Computed values

Q: What does r2SCANh give for rhombohedral AlBiO<sub>3</sub> [R3c]?
A: The formation energy is -2.3 eV per atom.

Q: What does r2SCAN give for AlCd<sub>2</sub>CuSe<sub>4</sub> [I-42m]?
A: The formation energy is -0.7 eV per atom.

Task: estimate the r2SCAN result for CoIn<sub>5</sub>Y [P4/mmm].
Answer: formation energy -0.3 eV per atom

Task: estimate the r2SCAN result for Y3InO6 [R-3].
Answer: formation energy -3.4 eV per atom

Q: What does r2SCAN give for ErHf<sub>2</sub>Sn [Cmcm]?
A: The formation energy is -0.5 eV per atom.

Q: What does r2SCAN+U give for InO<sub>3</sub>V [Pnma]?
A: The formation energy is -2.2 eV per atom.

Task: estimate the r2SCAN result for Ru<sub>5</sub>Si<sub>4</sub>W [P4/mmm].
Answer: formation energy -0.5 eV per atom

Q: What does r2SCAN give for PPdRh [P4/nmm]?
A: The formation energy is -0.7 eV per atom.

Q: What does r2SCAN+rVV10 give for Al<sub>14</sub>Ca<sub>13</sub> [C2/m]?
A: The formation energy is -0.3 eV per atom.

Task: estimate the r2SCAN result for HfO<sub>6</sub>Pb<sub>2</sub>Ti [R3m] (nonmagnetic calculation).
Answer: formation energy -2.6 eV per atom

Q: What does r2SCAN give for Ca<sub>5</sub>GeSi<sub>2</sub> [I4/mcm]?
A: The formation energy is -0.6 eV per atom.

Q: What does r2SCAN+rVV10 give for ClF<sub>3</sub> [Pnma]?
A: The formation energy is -0.7 eV per atom.

Q: What does r2SCAN give for GeIn<sub>4</sub>Sb<sub>2</sub>Te [I-42m]?
A: The formation energy is -0.2 eV per atom.

Q: What does r2SCAN+rVV10 give for CdHg<sub>2</sub>STe<sub>2</sub> [Imm2]?
A: The formation energy is -0.3 eV per atom.

Task: estimate the r2SCAN result for BeN<sub>4</sub>Si<sub>2</sub>Zn [I-4].
Answer: formation energy -1.1 eV per atom

Q: What does r2SCAN give for B<sub>4</sub>CrMn<sub>2</sub> [Immm]?
A: The formation energy is -0.4 eV per atom.

Q: What does r2SCAN give for GeIrTb [Pnma]?
A: The formation energy is -1.0 eV per atom.

Task: estimate the r2SCAN result for CoHf<sub>2</sub> [I4/mcm].
Answer: formation energy -0.2 eV per atom

Task: estimate the r2SCAN+rVV10 result for monoclinic F<sub>6</sub>Na<sub>3</sub>Sc.
Answer: formation energy -3.6 eV per atom

Q: What does r2SCAN give for Ir<sub>2</sub>O<sub>6</sub>Sr [P-31m]?
A: The formation energy is -1.4 eV per atom.

Q: What does r2SCAN give for HfFeGe [P-62m]?
A: The formation energy is -0.5 eV per atom.

Task: estimate the r2SCAN+U result for ScVO3 [Pnma].
Answer: formation energy -3.2 eV per atom

Task: estimate the r2SCANh result for Bi<sub>3</sub>LaNi<sub>4</sub>O<sub>12</sub> [P1].
Answer: formation energy -1.5 eV per atom

Task: estimate the r2SCAN+U+rVV10 result for NH<sub>4</sub>MgPO<sub>4</sub>·H<sub>2</sub>O [Pc] (nonmagnetic calculation).
Answer: formation energy -1.6 eV per atom